crystal; symmetry; system; theory; remark; result
InGa3N4; Cm; Mn on Ga's site; r²SCAN, against HSE06's band edges; -; "defect's donor level, below the conduction-band bottom 1.24 eV; depth of Mn's deepest level 0.94 eV; defect's acceptor level, above the valence-band top 1.74 eV"
Cu2ZnSnS4; I-42m; Na interstitial; a hydrogen-like model (on r²SCAN's band mass); a hydrogen-like estimate; "defect's donor level, below the conduction-band bottom 0.02 eV; defect's deepest level, from the nearer band edge 0.02 eV"
Mg2AsN3; Cmc2_1; Cu interstitial; r²SCAN, against HSE06's band edges; -; "defect's donor level, below the conduction-band bottom 0.84 eV; defect's acceptor level, above the valence-band top 3.26 eV; defect's deepest level, from the nearer band edge 0.84 eV"
BeGeN2; Pna21; interstitial Cu; r²SCAN, against HSE06's band edges; -; "defect's donor level, below the conduction-band bottom 1.47 eV; defect's acceptor level, above the valence-band top 3.55 eV; defect's deepest level, from the nearer band edge 1.47 eV"
α-PbO2-type SnO2; Pbcn; Co on Sn's site; r²SCAN, against HSE06's band edges; -; "defect's donor level, below the conduction-band bottom 1.85 eV; defect's acceptor level, above the valence-band top 2.28 eV; defect's deepest level, from the nearer band edge 1.29 eV"
MgZnS2; P-4m2; O interstitial; r²SCAN, against HSE06's band edges; -; "defect's donor level, below the conduction-band bottom 3.24 eV; defect's acceptor level, above the valence-band top 2.50 eV; defect's deepest level, from the nearer band edge 1.31 eV"
AsS2; P2_1; Ru dopant on an As site; r²SCAN+rVV10, against HSE06's band edges; -; "defect's donor level, below the conduction-band bottom 1.62 eV; defect's acceptor level, above the valence-band top 1.30 eV; defect's deepest level, from the nearer band edge 0.76 eV"
Ga4SnO8; C2/m; F interstitial; r²SCAN, against HSE06's band edges; -; "defect's donor level, below the conduction-band bottom 2.69 eV; defect's acceptor level, above the valence-band top 1.62 eV; defect's deepest level, from the nearer band edge 1.62 eV"